First-principles data

Formula  Space group  Case  Theory  Remark  Result
Sr2CuSi2O7  P-421m  -  MACE-MPA-0 (machine-learned potential)  -  E_form -2.73 eV/atom
Hf₂Ti₂SSe₇  P3m1  neutral Ti_Hf (next to 3 S and 3 Se), 36 atoms per supercell, pure elements as reference  r²SCAN+D3(BJ)  -  defect formation enthalpy ΔHf 0.89 eV
(1 0 0) Ca₆ZnAl surface  I4/mmm  thickness t = 7.9 Å  GGA-PBEsol  doubtful  D(E) averaged from about 0.2 eV below to about 0.2 eV above EF 1.060 states/eV per atom
La2FeCoCGe2  Cm  (010) surface, 6.0 Å film  HSE  -  D(E) averaged from about 0.2 eV below to about 0.2 eV above EF 0.509 states/eV per atom
Ni₂CuAl₂  R3m  neutral v_Cu, 35 atoms per supercell, pure elements as reference  r²SCAN  -  defect formation enthalpy ΔHf 1.31 eV
(0 0 1) Ni₈Al surface  I4/mmm  thickness t = 7.0 Å  optPBE-vdW  -  E_vac − EF 5.04 eV
RbAg₃Se₂  P-3m1  Cl_Se, substitution level 1/12  HSE  -  calculated largest eigenvalue gap in the neighborhood of the Fermi level 1.075 eV; calculated energy gap between occupied and unoccupied states 0.851 eV; total spin moment per cell 1 μ_B; max. atomic spin moment ms 0.156 μ_B
Nb₂B₃  C2/c  Ga_B (site 1 of 3), substitution level 1/30  rev-vdW-DF2  -  D(E) averaged from about 0.4 eV below to about 0.4 eV above EF 0.294 states/eV per atom
Sc₃As₂S  -  (10-10) surface slab, ~10 Å thick ({211} of the parent cubic lattice), outermost Sc replaced by Bi  GGA-PBEsol  doubtful  E_vac − EF 4.27 eV
α-BaZrP2O8  C2/m  S substituting for O (site 2 of 3), 1 in 32  SevenNet-l3i5+D3(BJ) (machine-learned potential)  -  ΔE_sub 2.65 eV
GaI₂  C2  -  HSE  -  calculated largest eigenvalue gap in the neighborhood of the Fermi level 3.468 eV; calculated energy gap between occupied and unoccupied states 3.468 eV
VTe2  R3m  sheet, 4 layers  r²SCAN+D3(BJ)  doubtful  ionization potential (IP) 5.12 eV